Calculated properties

r2SCAN+rVV10 predicts that the etch step (*Si)GeCl3 + Cl(g) → *Si• + GeCl4(g) (Cl• breaking the last Ge-Si back bond, from the Ge side) on mono-H-terminated Si(111), one H per top-layer Si (in-plane supercell area: 1.15 nm2) (remark: this method missed its lab check on barriers; semilocal DFT tends to lower or remove radicals' barriers; the saddle covers only a later part of the step; without the halogen atom's spin-orbit coupling) has a transition-state energy vs. reactants at infinite separation of -0.67 eV.